Computed values

compound  symmetry  theory  formation energy [eV/atom]
Ba<sub>2</sub>Zn<sub>2</sub>SiGa  P-6m2  r²SCAN+SOC  -0.41